Simulation summary

DFT-r2SCAN predicts that Pd6ZnSi(100) (space group I4/mmm) (4.0-Å-thick slab) has a vacuum work function of 4.9 eV.

HISS gives the (11-20) surface of MgLaPd2 (space group R-3m) (9.0 Å film) a vacuum work function of 3.5 eV.

r2SCAN+SOC gives Ba4Sr3Ca2(100) (space group C2/m) (9.0-Å-thick slab) a vacuum work function of 2.2 eV.

DFT-r2SCAN gives an ultrathin sheet of TaSSe (remark: doubtful) a vacuum work function of 5.8 eV.